| Formula | Space group | Functional | Bulk modulus K [GPa] |
|---|---|---|---|
| Ni2TaGa intermetallic | P6_3/mmc | r²SCAN | 213 |
| C8H20Br2N2 | P2_1/c | r²SCAN+rVV10 | 18 |
| La2Au4SnBi intermetallic | P-3m1 | r²SCAN | 81 |
| Nb2PtSe4S2 | C2/m | r²SCAN+rVV10 | 44 |
| Na2In2GeS6 | Cc | r²SCAN+rVV10 | 25 |
| LaIrIn2 intermetallic | Cmcm | r²SCAN | 90 |
| YFeF6 | R-3 | r²SCAN+U | 9 |
| VCr3Rh12 intermetallic | P4/mmm | r²SCAN | 240 |